First-principles data

magnesium oxide (MgO), Pb at the Mg position, in the q = +2 charge state; HSE06; nearest-neighbor Pb–O distance (6 O atoms) 2.12 angstrom; Pb–O bond-stretching stiffness for each of the 6 O atoms closest to Pb 9.1 eV/Å²
bare NiAl(110), ordered monolayer of the sulfonic acid C12H26O3S (R-SO3H → RSO3* + ½ H2, R = dodecyl), 3.46 molecules per nm², 2 per cell; optB88-vdW on rev-vdW-DF2 geometries (remark: this kind of calculation missed its lab check; such changes were mostly too negative; noisy by about 0.05 eV); coating-induced work function change -0.65 eV
otherwise H-terminated Si(110), reaction SiH3Cl(g) → SiH2Cl* + H* (dissociative adsorption) at two top atoms that face each other across a trough (bare Si and bare Si), in-plane supercell area 1.25 nm²; transition-state theory on RPBE//r2SCAN+rVV10 (remark: r2SCAN+rVV10 missed its lab check on barriers); log10(rate/s⁻¹) per free site from the gas at 1 Torr, 400 °C -1.1; log10(rate/s⁻¹) per free site from the gas at 1 Torr, 600 °C -0.3; log10(rate/s⁻¹) per free site from the gas at 1 Torr, 800 °C 0.4; log10(rate/s⁻¹) per free site from the gas at 1 Torr, 1000 °C 0.8
non-crystalline In–Ga–Zn oxide with [In]:[Ga]:[Zn] = 1:2:1, O atom (bonded to 1 In, 1 Ga and 1 Zn; 3.30 Å from the defect) at an O vacancy (charge +2; the missing O was bonded to 1 In, 1 Ga and 1 Zn; nearest metals Zn at 2.5 Å, In at 2.8 Å, Ga at 2.9 Å, Ga at 3.2 Å and Zn at 3.3 Å); LAK on r2SCAN geometries (remark: such values missed their lab check; a learned potential made the glass); ¹⁷O NMR quadrupolar coupling parameter C_Q 4.63 MHz
reaction Cu(P(CH3)3)(acac)* → Cu(P(CH3)3)* + acac* on Al-terminated θ-CuAl2(001) precovered with 10.9 Al per nm², 1.83 nm² cell, acac: acetylacetonate; harmonic transition-state theory on optB88-vdW//rev-vdW-DF2 (remark: the same calculation in rev-vdW-DF2 missed its lab check on clean surfaces' barriers; the saddle has no imaginary mode on a rigid slab; an earlier saddle may be higher); log10 of the reactive sticking coefficient at 300 °C 0.0
gaseous TaCl4(NHtBu), name: (tert-butylamido)tetrachlorotantalum; binary-encounter-Bethe (BEB) theory on G0W0 levels//ωB97X-D3(BJ) (remark: not checked against measurements); σ_ion (total, electron impact, 12 eV) 0.620 Å²; σ_ion (total, electron impact, 15 eV) 4.25 Å²; σ_ion (total, electron impact, 20 eV) 11.9 Å²; σ_ion (total, electron impact, 30 eV) 22.3 Å²; σ_ion (total, electron impact, 50 eV) 30.5 Å²; σ_ion (total, electron impact, 70 eV) 32.0 Å²
(101)-oriented α-cristobalite SiO2 with a single-silanol surface concentration of 4.9 × 10¹⁴ cm⁻², C atom (bonded to H and 2 C; one of 3 alike) of intact adsorbed Sc(MeCp)3, adsorbed at a surface density of 0.61 × 10¹⁴ per cm²; r2SCAN on r2SCAN+rVV10 geometries (remark: partly dissociated, with a bond stretched by over 18%); initial-state Bader charge of C (no core hole) -0.14 e; final-state Bader charge of C, including the core-hole charge -1.24 e; adsorbate Bader electron gain in the core-hole state (overstates charge transfer) 0.07; spread of initial-state C 1s binding-energy shifts over like sites (maximum minus minimum) 0.16 eV
reaction WCl6(g) + (CH3)3CNH2(g) → W(s) + CH3CCH(g) + HCN(g) + 6 HCl(g); rev-vdW-DF2 (remark: this method missed its lab check, putting depositions too far uphill); ΔE_rxn (electronic) 6.72 eV; free energy change of the reaction at 200 °C, 1 bar of each gas 1.66 eV; free energy change of the reaction at 300 °C, 1 bar of each gas 0.77 eV; free energy change of the reaction at 400 °C, 1 bar of each gas -0.12 eV
gaseous TeBr(NH2), name: amidobromotellurium; binary-encounter-Bethe (BEB) theory on G0W0 levels//ωB97X-D3(BJ) (remark: not checked against measurements); σ_ion (total, electron impact, 70 eV) 12.6 Å²; σ_ion (total, electron impact, 100 eV) 11.7 Å²; σ_ion (total, electron impact, 200 eV) 8.71 Å²; σ_ion (total, electron impact, 500 eV) 4.86 Å²; σ_ion (total, electron impact, 1000 eV) 2.89 Å²
cubic yttrium oxide (Ia-3, cubic), Al at the Y position, charge -1, spin 1/2, on the Y site with 6 O at a mean 2.28 Å, about C1 symmetry, nucleus: O with 4 Y at 2.21 to 2.37 Å, 2.37 Å from the atom with the most spin; HSE06; ¹⁷O A-tensor eigenvalue of smallest magnitude -13.1 MHz; oxygen-17 hyperfine interaction tensor eigenvalue with the middle absolute value -13.4 MHz; largest-magnitude principal value of the ¹⁷O hyperfine tensor -21.6 MHz; A_iso^core(¹⁷O) 1.67 MHz
rearranged form of amorphous InGaZnO4 with OH, then modified (added HF: 3.4 per nm²), recoil ejection of ZnF from the surface, kick along the outward normal to the group ZnF as a whole with ligands that it shared with its neighbours, which has 3 Zn-O and 1 F-Zn bonds to the surface and whose Zn lies 1.29 Å below the highest atom, 1.16 nm² cell at 0 K, one trajectory after a recoil of 8.927 eV, the departing fragment being the kicked atoms with any ligands that hung on them, less any that have broken away; r2SCAN molecular dynamics (remark: may be off, as the trajectory didn't conserve energy well; a learned potential made the glass); restoring force acting on the outgoing fragment, t = 119.8 fs -2.06 eV/Å; restoring force acting on the outgoing fragment, t = 154.3 fs 2.40 eV/Å; restoring force acting on the outgoing fragment, t = 203.78 fs 2.57 eV/Å
monoclinic HfO2 (P21/c), Ta on Hf's site next to interstitial H, charge -1, spin 1/2, about C1 symmetry, nucleus: Ta with 1 H at 1.79 Å and 7 O at 2.07 to 2.31 Å, part of the defect and with the most spin; DD-PBE0 on HSE06 geometries (remark: transition-metal guests' couplings missed their lab check; much of the isotropic part may be the PAW potential's error; the PAW potential made test molecules' isotropic parts too large; the orbital term is left out, and may be large; the isotropic part lacks core polarization); isotropic hyperfine coupling constant of ¹⁸¹Ta -599 MHz